First-principles data

hybrid DFT (HSE06) gives Rh_{In} in InP (ground-state configuration in each charge state) an isotropic principal value of the elastic dipole (positive if it expands the crystal) (charge -1, Fermi level at the valence band top) of -6.0 eV.

hybrid DFT (HSE06) predicts that Tc on Si's site in zinc-blende SiGe in F-43m (an ordered alloy, in its lowest form at each charge) (remark: not checked against measurements) has an isotropic principal value of the elastic dipole (positive if it expands the crystal) (charge -1, Fermi level at the valence band top) of 1.0 eV.

DFT (r2SCAN) predicts that V_{Te} in ZnTe (ground-state configuration in each charge state) (remark: not checked against measurements) has an isotropic principal value of the elastic dipole (positive if it expands the crystal) (charge +2, Fermi level at the valence band top) of 9.5 eV.

DD-r²SCAN predicts that a Tc-for-Ga substitution in GaP (most stable geometry for each charge state) (remark: not checked against measurements) has an isotropic principal value of the elastic dipole (positive if it expands the crystal) (charge +1, Fermi level at the valence band top) of 0.1 eV.

hybrid DFT (HSE06) predicts that Be_{i} in MgO (ground-state configuration along the migration path) (remark: not checked against measurements) has an isotropic principal value of the elastic dipole (positive if it expands the crystal) (charge +2, Fermi level at the valence band top) of 11.5 eV.

DFT (r2SCAN) predicts that the Ga_{Ge}–P_{Ge} complex in Ge (ground-state configuration in each charge state) has an isotropic principal value of the elastic dipole (positive if it expands the crystal) (charge 0) of -2.0 eV.

hybrid DFT (HSE06) predicts that Mn_{Ga} in GaSb (ground-state configuration in each charge state) (remark: not checked against measurements) has an isotropic principal value of the elastic dipole (positive if it expands the crystal) (charge -1, Fermi level at the valence band top) of 1.7 eV.

DFT (r2SCAN) predicts that Pt_{C} in diamond (C) (ground-state configuration in each charge state) has an isotropic principal value of the elastic dipole (positive if it expands the crystal) (charge -1, Fermi level at the valence band top) of 43.7 eV.